Simulation summary

Compound & Symmetry & Case & Functional & E$_{strain}$ [meV/atom] & Average in-plane stress (tensile positive) [GPa] \\
\hline
beta-gallia & - & +3% equibiaxial strain in (010) & PET-OMAD-S (machine-learned potential) & 19.52 & 9.415 \\
PdIn & Pm-3m & +2% biaxial strain in the (111) plane, other dimensions held & PET-MAD-S 1.6 (machine-learned potential) & 11.04 & 4.854 \\